DFT (r2SCAN) run on W3Pb (C2/m) finished: magnetic moment = 0.00 μ_B/atom
r²SCAN+rVV10 run on hexagonal Cr2Te3V (P63/mcm), (11-22) slab finished: surface energy γ = 0.73 J/m²
DFT (r2SCAN) run on cubic platinum (Fm-3m) finished: Pt d-band centre (occupied states only) = -3.41 eV
r²SCAN+rVV10 run on triclinic Cu2PdSb2 (P1) finished: magnetic moment = 0.00 μ_B/atom